First-principles data

GAM predicts that GaAlSe3 in C2/m (remark: doubtful: it includes the strain energy of another functional's geometry) has a ΔE_f of -0.28 eV atom⁻¹. PET-OMat-S (machine-learned potential) gives ScPd6Ga2 in C2/m a ΔE_f of -0.65 eV atom⁻¹.